## gaseous IrCp(CO)(thf)⁺, doublet, cation of: carbonyl(cyclopentadienyl)(tetrahydrofuran)iridium
ωB97X-D3(BJ) results
charge on the Ir atom from Hirshfeld population analysis (HPA): 0.21 e
charge on the Cp moiety from Hirshfeld population analysis: 0.33 e
Hirshfeld charge on the CO ligand: 0.07 e
HPA charge on the THF ligand: 0.38 e
Hirshfeld spin density on Ir: 0.58
Hirshfeld spin density on the cyclopentadienyl ligand: 0.27